DFT results

| Formula | Symmetry | Case | Theory | Remark | Electron work function [eV] |
|---|---|---|---|---|---|
| trigonal Ta2Mo | P-3m1 | (11-20) surface plane, 9.1 Å film | vdW-DF3-opt1 | - | 4.80 |
| tetragonal Ni8Sb | I4/mmm | (101) surface plane, 12.9 Å film | r2SCAN meta-GGA | doubtful | 4.48 |
| Rh5Si3 | Pbam | (010) surface, 15.2 Å film | r2SCAN meta-GGA | - | 4.32 |
| monoclinic Mo5Ag | P2/m | (100) surface plane, 8.0 Å film | r²SCAN+SOC | - | 3.96 |
| orthorhombic W2Cr | Cmcm | (001) surface plane, 10.9 Å film | MS-PBEl | - | 4.70 |
| tetragonal LaRhNiSi2 | I-4m2 | (100) surface plane, 4.1 Å film | r2SCAN meta-GGA | - | 3.83 |
| tetragonal SrMgAgSn2 | I-4m2 | (100) surface plane, 6.9 Å film | HSE06 hybrid DFT | - | 3.68 |
| PdCu4Zn5 | - | (110) film, about 8 Å thick | DFT (PBEsol) | - | 4.74 |
| Heusler TiPd2Al | - | (110) surface plane, 10.9 Å film | r2SCAN meta-GGA | - | 4.28 |
| HfPt3Pd4 | Immm | (010) surface, 6.0 Å film | TM | - | 4.91 |
| tetragonal Zr4CuGa | P4/mcc | (101) surface plane, 4.1 Å film | DFT (PBEsol) | - | 3.73 |
| monteponite (CdO) | - | (001) surface plane, 7.1 Å film | DFT (PBEsol) | doubtful | 4.99 |
| hexagonal Y3NiGa3Si2 | P-62m | (10-10) surface plane, 17.6 Å film | DFT (PBEsol) | - | 3.10 |
| tetragonal V8Mo | I4/mmm | (101) surface plane, 8.5 Å film | DFT (PBEsol) | - | 3.96 |
| NiHfAs2 | - | (001) thin film, about 13 Å thick (on the ordered crystal's own axes), with P for the outermost As | HSE06 hybrid DFT | - | 4.61 |
| ZrSnSe4 | Pmn21 | sheet, 2 layers | TM | - | 5.96 |
| tetragonal NbNi | P4/mmm | (110) surface plane, 7.6 Å film | DFT (PBEsol) | - | 4.24 |
| BaPd2Ga | P63/mmc | (10-10) surface, 7.6 Å film | HISS | - | 3.00 |
| monoclinic Sn5BiSe6 | C2/m | (010) surface plane, 18.6 Å film | HLE17 | - | 4.43 |
| cubic MnRuIrGe | F-43m | (110) surface plane, 8.5 Å film | HSE06 hybrid DFT | - | 4.58 |
| tetragonal Pt2CuAl | I4/mmm | (100) surface plane, 9.9 Å film | DFT (PBEsol) | - | 5.00 |
| Y4Al2O | - | (100) thin film, about 11 Å thick (on the ordered crystal's own axes) | HSE06 hybrid DFT | - | 3.03 |
| triclinic AuBi2F12 | P-1 | nanosheet, 2 layers | rVV10 | doubtful: the cells may differ in a second way, such as a distortion that only some of them made, so their differences needn't come from the stated change | 9.54 |
| tetragonal SrPd2Sb2 | P4/nmm | (100) surface plane, 13.9 Å film | optB88-vdW | - | 4.09 |
| Sc2HfIn | P4/mmm | (110) surface, 9.2 Å film | DFT (PBEsol) | - | 3.75 |
| RhTeBr | - | neutral V_Rh in a sheet, 36-atom cell | DFT (PBEsol) | doubtful | 5.51 |
| monoclinic TiRuO4 | P21/c | (001) surface plane, 4.9 Å film | r2SCAN meta-GGA | - | 5.81 |
| Sc2Sb | - | (101) film, about 7 Å thick, with Cu for the outermost Sc | DFT (PBEsol) | - | 4.39 |
| orthorhombic FeZn2 | Cmcm | (001) surface plane, 4.2 Å film | HISS | - | 4.47 |
| Mg3Ga | - | (111) thin film, about 12 Å thick, with Y for the outermost Ga | HSE06 hybrid DFT | - | 2.86 |
| BaCaPt | P4/nmm | (100) surface, 9.4 Å film | r²SCAN+rVV10 | - | 2.62 |
| trigonal Ca2IrZn6 | P-3m1 | (0001) surface plane, 11.9 Å film | OFR2 | - | 3.97 |